DFT results

When LiSr2AgO4 [No. 123] is calculated with SG4, the volume is 13.7 Å³/atom. When TiB3N4 [No. 6] is calculated with DFT-PBEsol, the volume is 7.7 Å³/atom.